Relaxed structures from a DFT study of these cases:
- a 2-atom Re cluster on θ-TaN(0001), with a full layer of NH in the places of the next N
- a single Re adatom on θ-TaN(0001), with a full layer of NH in the places of the next N
- a 3-atom Re cluster on θ-TaN(0001), with a full layer of NH in the places of the next N
- a 4-atom Re cluster on θ-TaN(0001), with a full layer of NH in the places of the next N
- a 5-atom Re cluster on θ-TaN(0001), with a full layer of NH in the places of the next N
- a 6-atom Re cluster on θ-TaN(0001), with a full layer of NH in the places of the next N

They can include metastable forms and reference structures, such as a clean host or a free molecule. Learned potentials proposed many of the starting structures, and made any amorphous part.

A slab (H12N48ReTa48), relaxed in PBEsol with the first 36 atoms held:
109
Lattice="10.1499 0 0 -5.0749 8.79 0 0 0 29.4" pbc="T T F"
Ta 0 0 2
Ta 5.075 0 2
Ta 2.537 1.465 2
Ta 7.612 1.465 2
Ta 0 2.93 2
Ta 5.075 2.93 2
Ta -2.538 4.395 2
Ta 2.537 4.395 2
Ta 0 5.86 2
Ta 5.075 5.86 2
Ta -2.538 7.325 2
Ta 2.537 7.325 2
N 3.383 0 3.44
N 8.458 0 3.44
N 0.846 1.465 3.44
N 5.921 1.465 3.44
N -1.692 2.93 3.44
N 3.383 2.93 3.44
N 0.846 4.395 3.44
N 5.921 4.395 3.44
N -1.692 5.86 3.44
N 3.383 5.86 3.44
N -4.229 7.325 3.44
N 0.846 7.325 3.44
Ta 0 0 4.88
Ta 5.075 0 4.88
Ta 2.537 1.465 4.88
Ta 7.612 1.465 4.88
Ta 0 2.93 4.88
Ta 5.075 2.93 4.88
Ta -2.538 4.395 4.88
Ta 2.537 4.395 4.88
Ta 0 5.86 4.88
Ta 5.075 5.86 4.88
Ta -2.538 7.325 4.88
Ta 2.537 7.325 4.88
N 3.386 -0.001 6.305
N 0.845 1.468 6.304
N 5.92 1.462 6.305
N -1.689 2.931 6.304
N 3.38 2.936 6.312
N 0.849 4.4 6.319
N 5.918 4.398 6.305
N -1.685 5.86 6.312
N 3.377 5.86 6.319
N 0.848 7.32 6.319
N 5.918 7.323 6.305
N 3.38 8.785 6.312
Ta 2.536 1.465 7.748
Ta 7.611 1.465 7.748
Ta 5.075 2.931 7.748
Ta -2.537 4.394 7.748
Ta -2.537 7.326 7.748
Ta -5.075 8.789 7.748
Ta 0.003 2.936 7.758
Ta 2.535 4.398 7.778
Ta 0.003 5.86 7.778
Ta 5.068 5.86 7.757
Ta 2.536 7.322 7.778
Ta 0.003 8.784 7.757
N 3.385 0.005 9.148
N 8.462 0.008 9.147
N 0.84 1.465 9.148
N 5.915 1.465 9.148
N -1.689 2.925 9.148
N 3.387 2.922 9.147
N 5.923 4.399 9.148
N -1.7 5.86 9.147
N -4.226 7.32 9.148
N 0.847 4.396 9.196
N 3.381 5.86 9.196
N 0.847 7.324 9.196
Ta 0.004 -0.001 10.598
Ta 5.07 0.008 10.6
Ta 2.535 1.463 10.598
Ta 7.609 1.468 10.598
Ta -0.004 2.923 10.601
Ta 5.078 2.931 10.598
Ta 7.611 4.392 10.598
Ta 5.084 5.86 10.6
Ta -2.538 7.329 10.598
Ta 2.576 4.326 10.687
Ta -0.079 5.86 10.687
Ta 2.577 7.394 10.688
N 3.373 0.015 11.828
N 0.838 1.449 11.828
N 5.913 1.481 11.828
N 8.448 2.916 11.828
N 5.938 4.394 11.828
N -4.212 7.327 11.828
N 8.491 0.057 11.862
N 3.416 2.873 11.862
N -1.757 5.86 11.862
N 0.737 4.208 12.156
N 3.6 5.862 12.156
N 0.738 7.512 12.154
Re 1.692 5.86 12.514
H 3.346 0.013 12.849
H 0.851 1.427 12.849
H 5.926 1.503 12.849
H 8.422 2.916 12.849
H 5.95 4.37 12.849
H -4.2 7.349 12.849
H 8.499 0.071 12.882
H 3.423 2.859 12.881
H -1.774 5.859 12.881
H 0.422 3.664 12.976
H 4.227 5.863 12.977
H 0.424 8.055 12.975

A slab (H12N48ReTa48), relaxed in PBEsol with the first 36 atoms held:
109
Lattice="10.1499 0 0 -5.0749 8.79 0 0 0 29.4" pbc="T T F"
Ta 0 0 2
Ta 5.075 0 2
Ta 2.537 1.465 2
Ta 7.612 1.465 2
Ta 0 2.93 2
Ta 5.075 2.93 2
Ta -2.538 4.395 2
Ta 2.537 4.395 2
Ta 0 5.86 2
Ta 5.075 5.86 2
Ta -2.538 7.325 2
Ta 2.537 7.325 2
N 3.383 0 3.44
N 8.458 0 3.44
N 0.846 1.465 3.44
N 5.921 1.465 3.44
N -1.692 2.93 3.44
N 3.383 2.93 3.44
N 0.846 4.395 3.44
N 5.921 4.395 3.44
N -1.692 5.86 3.44
N 3.383 5.86 3.44
N -4.229 7.325 3.44
N 0.846 7.325 3.44
Ta 0 0 4.88
Ta 5.075 0 4.88
Ta 2.537 1.465 4.88
Ta 7.612 1.465 4.88
Ta 0 2.93 4.88
Ta 5.075 2.93 4.88
Ta -2.538 4.395 4.88
Ta 2.537 4.395 4.88
Ta 0 5.86 4.88
Ta 5.075 5.86 4.88
Ta -2.538 7.325 4.88
Ta 2.537 7.325 4.88
N 3.38 0 6.308
N 8.459 0.002 6.31
N 0.845 1.465 6.312
N 5.922 1.468 6.308
N 3.383 2.929 6.31
N 8.457 2.93 6.311
N 0.845 4.393 6.309
N 5.921 4.396 6.312
N -1.694 5.86 6.31
N 3.385 5.86 6.309
N -4.229 7.326 6.311
N 0.848 7.321 6.308
Ta 0.002 8.786 7.742
Ta 0.001 0 7.763
Ta 2.537 1.465 7.756
Ta 7.611 1.466 7.762
Ta -0.002 2.929 7.76
Ta 5.075 2.93 7.756
Ta 2.539 4.393 7.755
Ta 7.612 4.394 7.763
Ta -0.003 5.856 7.755
Ta 5.076 5.862 7.76
Ta -2.538 7.327 7.763
Ta 2.542 7.326 7.755
N 3.396 0.012 9.136
N 5.904 1.46 9.136
N 0.846 7.324 9.146
N 8.46 0.011 9.168
N 0.856 1.465 9.173
N 3.385 2.927 9.151
N 8.458 2.921 9.171
N 0.85 4.401 9.161
N 5.915 4.387 9.173
N -1.702 5.864 9.168
N 3.376 5.859 9.161
N -4.221 7.321 9.171
Ta 2.527 1.481 10.623
Ta 7.601 1.46 10.647
Ta 0.003 2.926 10.622
Ta 5.066 2.947 10.623
Ta 2.522 4.421 10.607
Ta 7.608 4.385 10.626
Ta -0.005 5.859 10.611
Ta 5.076 5.856 10.622
Ta -2.527 7.332 10.647
Ta 2.54 7.329 10.611
Ta -5.064 8.789 10.626
Ta 0.023 8.751 10.574
N 0.844 4.398 11.848
N 3.381 5.863 11.849
N 0.867 7.288 11.826
N 5.949 1.434 11.928
N 0.839 1.466 11.86
N -1.687 2.929 11.854
N 5.923 4.402 11.86
N -1.691 5.843 11.851
N 5.919 7.321 11.854
N -1.681 8.749 11.928
N 3.397 8.781 11.851
N 3.38 2.936 11.968
H 2.997 3.6 12.669
Re 4.307 1.328 12.803
H 0.799 7.406 12.838
H 8.437 0.002 12.87
H 0.855 1.461 12.881
H 8.459 2.907 12.874
H 0.801 4.443 12.867
H 5.921 4.387 12.881
H -1.683 5.88 12.87
H 3.366 5.923 12.867
H -4.209 7.314 12.874
H 4.909 0.269 13.988
H 3.9 2.016 14.332

A slab (H12N48ReTa48, net moment 3.9 μB), relaxed in r2SCAN+rVV10 with the first 36 atoms held:
109
Lattice="10.1499 0 0 -5.0749 8.79 0 0 0 29.4" pbc="T T F"
Ta 0 0 2
Ta 5.075 0 2
Ta 2.537 1.465 2
Ta 7.612 1.465 2
Ta 0 2.93 2
Ta 5.075 2.93 2
Ta -2.538 4.395 2
Ta 2.537 4.395 2
Ta 0 5.86 2
Ta 5.075 5.86 2
Ta -2.538 7.325 2
Ta 2.537 7.325 2
N 3.383 0 3.44
N 8.458 0 3.44
N 0.846 1.465 3.44
N 5.921 1.465 3.44
N -1.692 2.93 3.44
N 3.383 2.93 3.44
N 0.846 4.395 3.44
N 5.921 4.395 3.44
N -1.692 5.86 3.44
N 3.383 5.86 3.44
N -4.229 7.325 3.44
N 0.846 7.325 3.44
Ta 0 0 4.88
Ta 5.075 0 4.88
Ta 2.537 1.465 4.88
Ta 7.612 1.465 4.88
Ta 0 2.93 4.88
Ta 5.075 2.93 4.88
Ta -2.538 4.395 4.88
Ta 2.537 4.395 4.88
Ta 0 5.86 4.88
Ta 5.075 5.86 4.88
Ta -2.538 7.325 4.88
Ta 2.537 7.325 4.88
N 3.386 -0.001 6.31
N 0.845 1.468 6.31
N 5.92 1.462 6.31
N -1.689 2.931 6.31
N 3.38 2.935 6.317
N 0.849 4.4 6.324
N 5.918 4.397 6.31
N -1.686 5.86 6.317
N 3.377 5.86 6.324
N 0.849 7.32 6.324
N 5.918 7.322 6.31
N 3.38 8.785 6.317
Ta 2.536 1.465 7.76
Ta 7.611 1.465 7.76
Ta 0.003 2.936 7.77
Ta 5.075 2.931 7.76
Ta -2.537 4.394 7.76
Ta 2.535 4.398 7.788
Ta 0.003 5.86 7.788
Ta 5.068 5.86 7.77
Ta -2.537 7.326 7.76
Ta 2.535 7.322 7.788
Ta -5.075 8.789 7.76
Ta 0.003 8.784 7.769
N 3.385 0.004 9.165
N 8.463 0.008 9.163
N 0.841 1.465 9.165
N 5.916 1.465 9.165
N -1.689 2.926 9.165
N 3.388 2.922 9.163
N 0.848 4.399 9.214
N 5.923 4.399 9.165
N -1.701 5.86 9.163
N 3.379 5.86 9.214
N -4.227 7.321 9.165
N 0.848 7.321 9.214
Ta 0.004 0 10.62
Ta 5.071 0.007 10.627
Ta 2.535 1.461 10.62
Ta 7.61 1.469 10.62
Ta -0.004 2.923 10.627
Ta 5.079 2.93 10.62
Ta 7.61 4.391 10.62
Ta 5.083 5.86 10.628
Ta -2.54 7.329 10.62
Ta 2.581 4.32 10.708
Ta -0.087 5.86 10.709
Ta 2.581 7.4 10.709
N 3.372 0.013 11.853
N 8.492 0.059 11.888
N 0.84 1.449 11.853
N 5.915 1.481 11.853
N 3.417 2.871 11.888
N 8.447 2.917 11.853
N 5.937 4.392 11.853
N -1.76 5.86 11.888
N -4.213 7.328 11.853
N 0.734 4.202 12.202
N 3.606 5.861 12.202
N 0.735 7.517 12.2
Re 1.692 5.859 12.532
H 3.343 0.012 12.866
H 8.505 0.081 12.899
H 0.855 1.425 12.866
H 5.93 1.506 12.866
H 3.43 2.849 12.899
H 8.418 2.918 12.866
H 5.95 4.367 12.866
H -1.785 5.86 12.899
H -4.199 7.354 12.866
H 0.431 3.679 13.027
H 4.211 5.862 13.027
H 0.432 8.041 13.025

A slab (H12N48ReTa48), relaxed in RPBE with the first 36 atoms held:
109
Lattice="10.1499 0 0 -5.0749 8.79 0 0 0 29.4" pbc="T T F"
Ta 0 0 2
Ta 5.075 0 2
Ta 2.537 1.465 2
Ta 7.612 1.465 2
Ta 0 2.93 2
Ta 5.075 2.93 2
Ta -2.538 4.395 2
Ta 2.537 4.395 2
Ta 0 5.86 2
Ta 5.075 5.86 2
Ta -2.538 7.325 2
Ta 2.537 7.325 2
N 3.383 0 3.44
N 8.458 0 3.44
N 0.846 1.465 3.44
N 5.921 1.465 3.44
N -1.692 2.93 3.44
N 3.383 2.93 3.44
N 0.846 4.395 3.44
N 5.921 4.395 3.44
N -1.692 5.86 3.44
N 3.383 5.86 3.44
N -4.229 7.325 3.44
N 0.846 7.325 3.44
Ta 0 0 4.88
Ta 5.075 0 4.88
Ta 2.537 1.465 4.88
Ta 7.612 1.465 4.88
Ta 0 2.93 4.88
Ta 5.075 2.93 4.88
Ta -2.538 4.395 4.88
Ta 2.537 4.395 4.88
Ta 0 5.86 4.88
Ta 5.075 5.86 4.88
Ta -2.538 7.325 4.88
Ta 2.537 7.325 4.88
N 0.845 1.468 6.332
N 5.92 1.462 6.332
N -1.689 2.931 6.332
N 3.381 2.934 6.339
N 0.848 4.399 6.345
N 5.918 4.397 6.332
N -1.687 5.86 6.339
N 3.378 5.86 6.345
N 0.848 7.321 6.345
N 5.918 7.323 6.332
N -1.689 8.789 6.332
N 3.381 8.786 6.339
Ta 0 0 7.803
Ta 2.537 1.465 7.803
Ta 7.612 1.465 7.803
Ta 0.003 2.936 7.814
Ta 5.075 2.93 7.803
Ta -2.537 4.395 7.803
Ta 2.536 4.398 7.833
Ta 0.003 5.86 7.833
Ta 5.068 5.86 7.814
Ta -2.537 7.325 7.803
Ta 2.536 7.322 7.833
Ta 0.003 8.784 7.814
N 3.387 0.002 9.229
N 8.462 0.006 9.227
N 0.842 1.467 9.23
N 5.917 1.463 9.23
N -1.688 2.928 9.23
N 3.387 2.923 9.227
N 5.92 4.399 9.23
N -1.699 5.86 9.227
N 5.92 7.321 9.23
N 0.85 4.402 9.277
N 3.375 5.86 9.277
N 0.849 7.318 9.277
Ta 0.003 0.002 10.705
Ta 5.074 0 10.72
Ta 2.537 1.462 10.705
Ta 7.612 1.469 10.705
Ta 0 2.93 10.72
Ta 5.078 2.928 10.705
Ta 7.609 4.393 10.705
Ta 5.075 5.86 10.72
Ta -2.541 7.327 10.705
Ta 2.575 4.329 10.804
Ta -0.077 5.86 10.805
Ta 2.576 7.391 10.805
N 3.369 0.012 11.96
N 8.491 0.058 11.996
N 0.842 1.447 11.96
N 5.917 1.483 11.96
N 3.416 2.873 11.996
N 8.444 2.917 11.96
N 5.939 4.389 11.96
N -1.759 5.86 11.996
N -4.211 7.331 11.96
N 0.727 4.191 12.358
N 3.619 5.861 12.359
N 0.729 7.528 12.357
Re 1.693 5.859 12.68
H 3.338 0.009 12.978
H 8.504 0.08 13.012
H 0.861 1.422 12.978
H 5.935 1.509 12.978
H 3.429 2.851 13.012
H 8.413 2.921 12.978
H 5.951 4.361 12.978
H -1.784 5.86 13.012
H -4.199 7.36 12.978
H 0.425 3.67 13.193
H 4.222 5.863 13.193
H 0.427 8.05 13.19

A slab (H12N48Re2Ta48, net moment 1.3 μB), relaxed in PBEsol with the first 36 atoms held:
110
Lattice="10.1499 0 0 -5.0749 8.79 0 0 0 29.4" pbc="T T F"
Ta 0 0 2
Ta 5.075 0 2
Ta 2.537 1.465 2
Ta 7.612 1.465 2
Ta 0 2.93 2
Ta 5.075 2.93 2
Ta -2.538 4.395 2
Ta 2.537 4.395 2
Ta 0 5.86 2
Ta 5.075 5.86 2
Ta -2.538 7.325 2
Ta 2.537 7.325 2
N 3.383 0 3.44
N 8.458 0 3.44
N 0.846 1.465 3.44
N 5.921 1.465 3.44
N -1.692 2.93 3.44
N 3.383 2.93 3.44
N 0.846 4.395 3.44
N 5.921 4.395 3.44
N -1.692 5.86 3.44
N 3.383 5.86 3.44
N -4.229 7.325 3.44
N 0.846 7.325 3.44
Ta 0 0 4.88
Ta 5.075 0 4.88
Ta 2.537 1.465 4.88
Ta 7.612 1.465 4.88
Ta 0 2.93 4.88
Ta 5.075 2.93 4.88
Ta -2.538 4.395 4.88
Ta 2.537 4.395 4.88
Ta 0 5.86 4.88
Ta 5.075 5.86 4.88
Ta -2.538 7.325 4.88
Ta 2.537 7.325 4.88
N 3.383 -0.001 6.312
N 8.459 0 6.309
N 0.845 1.465 6.309
N 5.92 1.463 6.312
N 3.383 2.931 6.309
N 8.458 2.929 6.309
N 0.845 4.396 6.312
N 5.92 4.394 6.309
N -1.692 5.861 6.312
N 3.384 5.859 6.309
N -4.228 7.325 6.312
N 0.845 7.325 6.312
Ta 0.003 0.002 7.757
Ta 2.538 1.465 7.756
Ta 7.612 1.462 7.757
Ta -0.002 2.933 7.757
Ta 5.072 2.929 7.757
Ta -2.537 4.396 7.756
Ta 2.537 4.399 7.757
Ta -0.001 5.864 7.761
Ta 5.078 5.859 7.757
Ta -2.534 7.326 7.761
Ta 2.537 7.325 7.756
Ta -0.002 8.788 7.761
N 5.912 1.45 9.17
N 0.848 1.476 9.16
N 3.373 2.933 9.161
N 8.448 2.927 9.161
N 0.837 4.41 9.17
N 5.923 4.385 9.16
N -1.691 5.861 9.163
N 3.391 5.867 9.16
N -4.212 7.325 9.17
N 0.843 7.325 9.163
N -1.691 8.788 9.163
N 3.39 8.783 9.161
Ta 0.009 0.001 10.617
Ta 5.087 0.022 10.634
Ta 2.522 1.489 10.604
Ta 7.609 1.457 10.617
Ta -0.007 2.937 10.618
Ta 5.069 2.923 10.617
Ta 2.533 4.404 10.617
Ta 7.598 4.37 10.604
Ta 0.012 5.838 10.633
Ta 5.084 5.858 10.618
Ta -2.563 7.325 10.633
Ta 2.566 7.324 10.604
N 8.467 0.001 11.852
N 0.837 1.471 11.852
N 5.93 1.481 11.86
N 3.38 2.938 11.852
N 8.454 2.92 11.853
N 0.854 4.377 11.861
N 5.914 4.386 11.853
N 3.392 5.856 11.852
N 5.901 7.323 11.861
N 3.37 0.021 11.968
N -1.705 5.837 11.969
N 0.871 7.324 11.967
H 2.974 0.707 12.646
H 1.663 7.324 12.646
H -2.099 5.154 12.65
H 8.517 0.019 12.871
H 5.91 1.447 12.881
H 0.801 1.512 12.871
H 8.442 2.87 12.872
H 3.37 2.991 12.871
H 0.835 4.415 12.882
H 5.876 4.352 12.872
H 3.446 5.845 12.871
H -4.206 7.326 12.882
Re -0.846 7.326 12.998
Re -0.843 7.331 15.141

A slab (H12N48Re2Ta48, net moment 1.1 μB), relaxed in PBEsol with the first 36 atoms held:
110
Lattice="10.1499 0 0 -5.0749 8.79 0 0 0 29.4" pbc="T T F"
Ta 0 0 2
Ta 5.075 0 2
Ta 2.537 1.465 2
Ta 7.612 1.465 2
Ta 0 2.93 2
Ta 5.075 2.93 2
Ta -2.538 4.395 2
Ta 2.537 4.395 2
Ta 0 5.86 2
Ta 5.075 5.86 2
Ta -2.538 7.325 2
Ta 2.537 7.325 2
N 3.383 0 3.44
N 8.458 0 3.44
N 0.846 1.465 3.44
N 5.921 1.465 3.44
N -1.692 2.93 3.44
N 3.383 2.93 3.44
N 0.846 4.395 3.44
N 5.921 4.395 3.44
N -1.692 5.86 3.44
N 3.383 5.86 3.44
N -4.229 7.325 3.44
N 0.846 7.325 3.44
Ta 0 0 4.88
Ta 5.075 0 4.88
Ta 2.537 1.465 4.88
Ta 7.612 1.465 4.88
Ta 0 2.93 4.88
Ta 5.075 2.93 4.88
Ta -2.538 4.395 4.88
Ta 2.537 4.395 4.88
Ta 0 5.86 4.88
Ta 5.075 5.86 4.88
Ta -2.538 7.325 4.88
Ta 2.537 7.325 4.88
N 3.383 0.002 6.309
N 8.458 0.001 6.314
N 0.847 1.464 6.309
N 5.922 1.464 6.313
N 3.385 2.93 6.311
N 8.457 2.926 6.31
N 0.848 4.395 6.306
N 5.919 4.392 6.309
N -1.692 5.86 6.307
N 3.383 5.862 6.31
N -4.231 7.327 6.307
N 0.847 7.328 6.31
Ta 0.001 5.861 7.747
Ta -2.54 7.327 7.748
Ta 0.001 0.002 7.761
Ta 5.074 0.003 7.759
Ta 2.537 1.468 7.759
Ta 7.609 1.461 7.77
Ta 0.001 2.928 7.755
Ta 5.076 2.925 7.765
Ta 2.538 4.397 7.757
Ta 7.609 4.39 7.753
Ta 5.074 5.86 7.755
Ta 2.54 7.33 7.762
N 3.377 0.004 9.149
N 0.841 4.4 9.148
N 8.465 0.002 9.17
N 5.917 1.445 9.194
N 0.859 1.461 9.164
N 3.384 2.932 9.17
N 8.457 2.922 9.162
N 5.917 4.392 9.155
N -1.698 5.85 9.151
N 3.378 5.874 9.165
N -4.223 7.332 9.155
N 0.846 7.331 9.168
Ta 0.012 0.01 10.63
Ta 2.554 1.483 10.638
Ta 0.018 2.929 10.602
Ta 5.075 2.937 10.635
Ta -2.535 4.395 10.611
Ta 2.539 4.408 10.619
Ta -0.02 5.845 10.584
Ta 5.081 5.877 10.602
Ta -2.536 7.294 10.599
Ta 2.563 7.327 10.639
Ta -0.072 8.71 10.6
Ta 7.644 1.488 10.653
N -1.632 2.964 11.843
N 0.847 4.397 11.841
N 5.921 4.453 11.836
N -1.691 5.842 11.835
N 0.853 1.479 11.861
N 3.396 2.965 11.853
N 3.405 5.855 11.85
N -4.226 7.331 11.872
N 8.436 0.015 11.972
N 0.904 7.225 11.954
N 3.329 0.002 12.098
N 6.121 1.895 12.134
H -2.691 8.413 12.415
H 0.655 6.55 12.704
Re 6.229 0.152 12.919
H 0.861 1.539 12.881
H 6.34 2.542 12.923
H 3.439 2.894 12.875
H -1.606 2.973 12.862
H 0.832 4.338 12.861
H 5.882 4.492 12.857
H 3.402 5.84 12.87
H -1.68 5.898 12.857
H 5.859 7.193 12.883
H 3.773 8.774 12.913
Re 4.227 0.123 13.851

A slab (H12N48Re2Ta48, net moment 1.5 μB), relaxed in PBEsol with the first 36 atoms held:
110
Lattice="10.1499 0 0 -5.0749 8.79 0 0 0 29.4" pbc="T T F"
Ta 0 0 2
Ta 5.075 0 2
Ta 2.537 1.465 2
Ta 7.612 1.465 2
Ta 0 2.93 2
Ta 5.075 2.93 2
Ta -2.538 4.395 2
Ta 2.537 4.395 2
Ta 0 5.86 2
Ta 5.075 5.86 2
Ta -2.538 7.325 2
Ta 2.537 7.325 2
N 3.383 0 3.44
N 8.458 0 3.44
N 0.846 1.465 3.44
N 5.921 1.465 3.44
N -1.692 2.93 3.44
N 3.383 2.93 3.44
N 0.846 4.395 3.44
N 5.921 4.395 3.44
N -1.692 5.86 3.44
N 3.383 5.86 3.44
N -4.229 7.325 3.44
N 0.846 7.325 3.44
Ta 0 0 4.88
Ta 5.075 0 4.88
Ta 2.537 1.465 4.88
Ta 7.612 1.465 4.88
Ta 0 2.93 4.88
Ta 5.075 2.93 4.88
Ta -2.538 4.395 4.88
Ta 2.537 4.395 4.88
Ta 0 5.86 4.88
Ta 5.075 5.86 4.88
Ta -2.538 7.325 4.88
Ta 2.537 7.325 4.88
N 3.384 0 6.309
N 8.458 0.001 6.312
N 0.845 1.465 6.312
N 5.922 1.465 6.312
N -1.692 2.929 6.312
N 3.384 2.93 6.309
N 0.845 4.394 6.312
N 5.92 4.396 6.309
N -1.692 5.861 6.309
N 3.383 5.859 6.309
N -4.23 7.326 6.312
N 0.845 7.324 6.309
Ta -0.002 0.003 7.76
Ta 2.537 1.465 7.756
Ta 7.615 1.465 7.76
Ta -0.002 2.927 7.76
Ta 5.078 2.931 7.757
Ta -2.538 4.394 7.756
Ta 2.537 4.391 7.756
Ta -0.003 5.858 7.756
Ta 5.072 5.862 7.756
Ta -2.538 7.328 7.757
Ta 2.537 7.325 7.756
Ta 0.003 8.788 7.756
N 3.391 0.007 9.16
N 8.459 0.002 9.162
N 0.843 1.465 9.162
N 5.938 1.465 9.169
N -1.691 2.928 9.162
N 3.392 2.923 9.16
N 0.837 4.38 9.169
N 5.922 4.406 9.16
N -1.702 5.864 9.16
N 3.373 5.856 9.16
N -4.238 7.34 9.169
N 0.847 7.314 9.16
Ta 2.568 1.465 10.603
Ta 7.587 1.465 10.632
Ta 5.084 2.933 10.617
Ta 0.013 2.952 10.631
Ta -2.553 4.421 10.603
Ta 2.535 4.385 10.616
Ta -0.007 5.853 10.616
Ta 5.068 5.867 10.616
Ta -2.54 7.335 10.617
Ta 2.522 7.299 10.603
Ta -5.062 8.768 10.632
Ta 0.009 8.788 10.616
N 5.9 1.465 11.859
N 3.393 2.933 11.852
N 0.856 4.413 11.858
N 5.914 4.404 11.851
N -1.695 5.87 11.852
N 3.38 5.851 11.851
N -4.219 7.308 11.859
N 0.839 7.318 11.851
N -1.681 8.789 11.851
N 0.871 1.467 11.964
N -1.703 2.953 11.964
N 3.371 8.769 11.965
H 1.67 1.469 12.637
H -2.101 3.646 12.637
H 2.972 8.078 12.639
H 5.933 1.463 12.88
H 3.444 2.946 12.871
H 0.835 4.376 12.88
H 5.874 4.44 12.871
H 3.367 5.795 12.87
H -1.708 5.921 12.871
H 0.798 7.279 12.87
H 5.912 7.335 12.88
H -1.629 8.773 12.871
Re -0.845 1.467 12.986
Re -0.842 1.471 15.135

A slab (H12N48Re2Ta48, net moment 0.8 μB), relaxed in PBEsol with the first 36 atoms held:
110
Lattice="10.1499 0 0 -5.0749 8.79 0 0 0 29.4" pbc="T T F"
Ta 0 0 2
Ta 5.075 0 2
Ta 2.537 1.465 2
Ta 7.612 1.465 2
Ta 0 2.93 2
Ta 5.075 2.93 2
Ta -2.538 4.395 2
Ta 2.537 4.395 2
Ta 0 5.86 2
Ta 5.075 5.86 2
Ta -2.538 7.325 2
Ta 2.537 7.325 2
N 3.383 0 3.44
N 8.458 0 3.44
N 0.846 1.465 3.44
N 5.921 1.465 3.44
N -1.692 2.93 3.44
N 3.383 2.93 3.44
N 0.846 4.395 3.44
N 5.921 4.395 3.44
N -1.692 5.86 3.44
N 3.383 5.86 3.44
N -4.229 7.325 3.44
N 0.846 7.325 3.44
Ta 0 0 4.88
Ta 5.075 0 4.88
Ta 2.537 1.465 4.88
Ta 7.612 1.465 4.88
Ta 0 2.93 4.88
Ta 5.075 2.93 4.88
Ta -2.538 4.395 4.88
Ta 2.537 4.395 4.88
Ta 0 5.86 4.88
Ta 5.075 5.86 4.88
Ta -2.538 7.325 4.88
Ta 2.537 7.325 4.88
N 8.459 -0.001 6.31
N 0.846 1.464 6.31
N 5.919 1.465 6.31
N -1.692 2.931 6.308
N 3.383 2.931 6.309
N 0.846 4.396 6.31
N 5.92 4.396 6.31
N -1.692 5.861 6.31
N 3.384 5.86 6.309
N -4.229 7.325 6.312
N 0.845 7.325 6.309
N -1.692 8.789 6.309
Ta 0 0 7.761
Ta 2.536 1.464 7.757
Ta 7.614 1.464 7.751
Ta 0 2.929 7.751
Ta 5.076 2.932 7.758
Ta -2.538 4.396 7.759
Ta 2.538 4.394 7.757
Ta -0.003 5.86 7.758
Ta 5.074 5.861 7.761
Ta -2.538 7.326 7.761
Ta 2.538 7.325 7.758
Ta 0.001 8.789 7.757
N 8.463 2.919 9.138
N 3.39 0.009 9.164
N 8.463 0.002 9.157
N 0.842 1.461 9.156
N 5.932 1.467 9.162
N 3.385 2.922 9.163
N 0.839 4.387 9.162
N 5.922 4.4 9.163
N -1.697 5.861 9.164
N 3.372 5.859 9.164
N -4.237 7.339 9.174
N 0.851 7.319 9.163
Ta 5.084 0 10.618
Ta 2.554 1.462 10.611
Ta 7.595 1.46 10.608
Ta 0.013 2.943 10.607
Ta 5.078 2.932 10.617
Ta -2.541 4.401 10.635
Ta 2.531 4.387 10.618
Ta -0.003 5.859 10.617
Ta 5.068 5.866 10.623
Ta -2.54 7.334 10.623
Ta 2.532 7.309 10.611
Ta -5.063 8.769 10.635
N 5.899 1.472 11.848
N 0.85 4.417 11.848
N 5.902 4.4 11.849
N -1.688 5.878 11.849
N 3.388 0.003 11.854
N 3.386 2.931 11.855
N -1.736 3.008 11.871
N 3.378 5.858 11.854
N -4.223 7.313 11.864
N 0.844 7.323 11.854
N 8.463 0.028 11.984
N 0.821 1.476 11.989
H 1.607 1.544 12.669
H 2.955 8.18 12.682
H 5.971 1.489 12.868
Re -0.948 1.659 12.929
H 3.454 2.96 12.873
H 0.794 4.359 12.868
H 5.951 4.379 12.868
H -1.695 5.822 12.868
H 3.363 5.804 12.873
H 0.789 7.279 12.873
H 5.92 7.321 12.885
H -1.631 8.777 12.873
H 8.026 3.152 14.799
Re -1.095 1.928 15.096
